When CuGa2AsS2 (I-4m2) (temperature: 300) is calculated with Boltzmann equation in PET-MAD, on a structure that the potential relaxed and DFT didn't, the mean lattice thermal conductivity at 300 K by the Boltzmann equation in a learned potential is 8.02 W/(m K), the lattice thermal conductivity in its best direction at 300 K by the Boltzmann equation in a learned potential is 9.05 W/(m K), the lattice thermal conductivity in its worst direction at 300 K by the Boltzmann equation in a learned potential is 5.97 W/(m K), the ratio of the best direction's lattice thermal conductivity to the worst's at 300 K by the Boltzmann equation in a learned potential is 1.51, the mean lattice thermal conductivity with one isotope of each element at 300 K by the Boltzmann equation in a learned potential is 8.07 W/(m K) and the mean width of the phonons, as a share of their frequency, at 300 K by the Boltzmann equation in a learned potential is 2.2 %.

When hexagonal La2O2S (temperature: 300) is calculated with Boltzmann equation in PET-MAD, on a structure that the potential relaxed and DFT didn't, the mean lattice thermal conductivity at 300 K by the Boltzmann equation in a learned potential is 9.55 W/(m K), the lattice thermal conductivity in its best direction at 300 K by the Boltzmann equation in a learned potential is 10.20 W/(m K), the lattice thermal conductivity in its worst direction at 300 K by the Boltzmann equation in a learned potential is 8.24 W/(m K), the ratio of the best direction's lattice thermal conductivity to the worst's at 300 K by the Boltzmann equation in a learned potential is 1.24, the mean lattice thermal conductivity with one isotope of each element at 300 K by the Boltzmann equation in a learned potential is 9.57 W/(m K) and the mean width of the phonons, as a share of their frequency, at 300 K by the Boltzmann equation in a learned potential is 1.8 %. Measurements on La2O2S (P-3m1) find a thermal conductivity of 0.05 W/(cm K), or 5 W/(m K) (hexagonal, single crystal).

When Nb3SbS6 (Cm, monoclinic) (temperature: 300) is calculated with Boltzmann equation in PET-MAD, on a structure that the potential relaxed and DFT didn't, the mean lattice thermal conductivity at 300 K by the Boltzmann equation in a learned potential is 6.53 W/(m K), the lattice thermal conductivity in its best direction at 300 K by the Boltzmann equation in a learned potential is 9.51 W/(m K), the lattice thermal conductivity in its worst direction at 300 K by the Boltzmann equation in a learned potential is 1.85 W/(m K), the ratio of the best direction's lattice thermal conductivity to the worst's at 300 K by the Boltzmann equation in a learned potential is 5.13, the mean lattice thermal conductivity with one isotope of each element at 300 K by the Boltzmann equation in a learned potential is 6.58 W/(m K) and the mean width of the phonons, as a share of their frequency, at 300 K by the Boltzmann equation in a learned potential is 0.8 %.

When MgTe (F-43m, cubic) (temperature: 300) is calculated with Boltzmann equation in PET-MAD (on a structure that the potential relaxed and DFT didn't), the mean lattice thermal conductivity at 300 K by the Boltzmann equation in a learned potential is 17.00 W/(m K), the lattice thermal conductivity in its best direction at 300 K by the Boltzmann equation in a learned potential is 17.00 W/(m K), the lattice thermal conductivity in its worst direction at 300 K by the Boltzmann equation in a learned potential is 17 W/(m K), the ratio of the best direction's lattice thermal conductivity to the worst's at 300 K by the Boltzmann equation in a learned potential is 1.00, the mean lattice thermal conductivity with one isotope of each element at 300 K by the Boltzmann equation in a learned potential is 17.90 W/(m K) and the mean width of the phonons, as a share of their frequency, at 300 K by the Boltzmann equation in a learned potential is 0.9 %.

We ran Boltzmann equation in PET-MAD, on a structure that the potential relaxed and DFT didn't on ZrI2F2 (I4/mmm, tetragonal) (temperature: 300) and found that its mean lattice thermal conductivity at 300 K by the Boltzmann equation in a learned potential is 3.28 W/(m K), its lattice thermal conductivity in its best direction at 300 K by the Boltzmann equation in a learned potential is 4.39 W/(m K), its lattice thermal conductivity in its worst direction at 300 K by the Boltzmann equation in a learned potential is 1.05 W/(m K), its ratio of the best direction's lattice thermal conductivity to the worst's at 300 K by the Boltzmann equation in a learned potential is 4.17, its mean lattice thermal conductivity with one isotope of each element at 300 K by the Boltzmann equation in a learned potential is 3.34 W/(m K) and its mean width of the phonons, as a share of their frequency, at 300 K by the Boltzmann equation in a learned potential is 3.2 %.

When BaGeB2O6 (R-3, rhombohedral) (temperature: 300) is calculated with Boltzmann equation in PET-MAD (on a structure that the potential relaxed and DFT didn't), the mean lattice thermal conductivity at 300 K by the Boltzmann equation in a learned potential is 5.20 W/(m K), the lattice thermal conductivity in its best direction at 300 K by the Boltzmann equation in a learned potential is 5.80 W/(m K), the lattice thermal conductivity in its worst direction at 300 K by the Boltzmann equation in a learned potential is 4.00 W/(m K), the ratio of the best direction's lattice thermal conductivity to the worst's at 300 K by the Boltzmann equation in a learned potential is 1.46, the mean lattice thermal conductivity with one isotope of each element at 300 K by the Boltzmann equation in a learned potential is 5.20 W/(m K) and the mean width of the phonons, as a share of their frequency, at 300 K by the Boltzmann equation in a learned potential is 1.9 %.

When La4Ge2TeI2 (P-3m1, trigonal) (temperature: 300) is calculated with Boltzmann equation in PET-MAD, on a structure that the potential relaxed and DFT didn't, the mean lattice thermal conductivity at 300 K by the Boltzmann equation in a learned potential is 2.59 W/(m K), the lattice thermal conductivity in its best direction at 300 K by the Boltzmann equation in a learned potential is 3.78 W/(m K), the lattice thermal conductivity in its worst direction at 300 K by the Boltzmann equation in a learned potential is 0.23 W/(m K), the ratio of the best direction's lattice thermal conductivity to the worst's at 300 K by the Boltzmann equation in a learned potential is 16.67, the mean lattice thermal conductivity with one isotope of each element at 300 K by the Boltzmann equation in a learned potential is 2.63 W/(m K) and the mean width of the phonons, as a share of their frequency, at 300 K by the Boltzmann equation in a learned potential is 1.1 %.

When Ce2N2Se (P-3m1, trigonal) (temperature: 300) is calculated with Boltzmann equation in PET-OMat, on a structure that the potential relaxed and DFT didn't, the mean lattice thermal conductivity at 300 K by the Boltzmann equation in a learned potential is 10.70 W/(m K), the lattice thermal conductivity in its best direction at 300 K by the Boltzmann equation in a learned potential is 12.18 W/(m K), the lattice thermal conductivity in its worst direction at 300 K by the Boltzmann equation in a learned potential is 7.73 W/(m K), the ratio of the best direction's lattice thermal conductivity to the worst's at 300 K by the Boltzmann equation in a learned potential is 1.58, the mean lattice thermal conductivity with one isotope of each element at 300 K by the Boltzmann equation in a learned potential is 10.99 W/(m K) and the mean width of the phonons, as a share of their frequency, at 300 K by the Boltzmann equation in a learned potential is 1.5 %.

We ran Boltzmann equation in PET-MAD, on a structure that the potential relaxed and DFT didn't on SnCdO3 (Pnma, orthorhombic) (temperature: 300) and found that its mean lattice thermal conductivity at 300 K by the Boltzmann equation in a learned potential is 3.58 W/(m K), its lattice thermal conductivity in its best direction at 300 K by the Boltzmann equation in a learned potential is 3.97 W/(m K), its lattice thermal conductivity in its worst direction at 300 K by the Boltzmann equation in a learned potential is 3.07 W/(m K), its ratio of the best direction's lattice thermal conductivity to the worst's at 300 K by the Boltzmann equation in a learned potential is 1.29, its mean lattice thermal conductivity with one isotope of each element at 300 K by the Boltzmann equation in a learned potential is 3.60 W/(m K) and its mean width of the phonons, as a share of their frequency, at 300 K by the Boltzmann equation in a learned potential is 3.5 %.

We ran Boltzmann equation in PET-MAD, on a structure that the potential relaxed and DFT didn't on Cs2TeO4 (P4122, tetragonal) (temperature: 300) and found that its mean lattice thermal conductivity at 300 K by the Boltzmann equation in a learned potential is 0.70 W/(m K), its lattice thermal conductivity in its best direction at 300 K by the Boltzmann equation in a learned potential is 1.24 W/(m K), its lattice thermal conductivity in its worst direction at 300 K by the Boltzmann equation in a learned potential is 0.43 W/(m K), its ratio of the best direction's lattice thermal conductivity to the worst's at 300 K by the Boltzmann equation in a learned potential is 2.89, its mean lattice thermal conductivity with one isotope of each element at 300 K by the Boltzmann equation in a learned potential is 0.70 W/(m K) and its mean width of the phonons, as a share of their frequency, at 300 K by the Boltzmann equation in a learned potential is 3.0 %.

We ran Boltzmann equation in PET-MAD, on a structure that the potential relaxed and DFT didn't on Pd2Li2O3 (Imm2, orthorhombic) (temperature: 300) and found that its mean lattice thermal conductivity at 300 K by the Boltzmann equation in a learned potential is 12.26 W/(m K), its lattice thermal conductivity in its best direction at 300 K by the Boltzmann equation in a learned potential is 25.62 W/(m K), its lattice thermal conductivity in its worst direction at 300 K by the Boltzmann equation in a learned potential is 4.77 W/(m K), its ratio of the best direction's lattice thermal conductivity to the worst's at 300 K by the Boltzmann equation in a learned potential is 5.37, its mean lattice thermal conductivity with one isotope of each element at 300 K by the Boltzmann equation in a learned potential is 12.61 W/(m K) and its mean width of the phonons, as a share of their frequency, at 300 K by the Boltzmann equation in a learned potential is 2.2 %.

We ran Boltzmann equation in PET-MAD, on a structure that the potential relaxed and DFT didn't on Nb2Na2TeS3 (R3m, rhombohedral) (temperature: 300) and found that its mean lattice thermal conductivity at 300 K by the Boltzmann equation in a learned potential is 7.47 W/(m K), its mean lattice thermal conductivity with one isotope of each element at 300 K by the Boltzmann equation in a learned potential is 7.59 W/(m K), its mean width of the phonons, as a share of their frequency, at 300 K by the Boltzmann equation in a learned potential is 1.0 %, its share of the lattice thermal conductivity that is tunnelling between modes at 300 K by the Boltzmann equation in a learned potential is 2 %, its share of the heat-carrying phonons' scattering that is by four-phonon collisions at 300 K by the Boltzmann equation in a learned potential is 9 % and its free path beyond which half of the heat is carried at 300 K by the Boltzmann equation in a learned potential is 28.8 nm.